Simulation summary

Q: What does PBE give for the (10-10) surface of wurtzite CdTe (space group P63mc) (15.9 Å film) (remark: doubtful: it includes the strain energy of another functional's geometry)?
A: The surface energy is 0.24 J/m².

Task: estimate the PBE result for the (11-20) surface of TaWN2 (space group P-6m2) (4.4 Å film).
Answer: surface energy 2.43 J/m²

Q: What does PBEsol give for the (11-20) face of gallium vanadium carbide (GaVC2) (space group P63mc, hexagonal) (4.9 Å film)?
A: The surface energy is 1.97 J/m².

Q: What does MACE-MPA-0 (machine-learned potential) give for the (010) surface of RuMnO4 (space group Cmmm) (12.8 Å film)?
A: The surface energy is 0.32 J/m².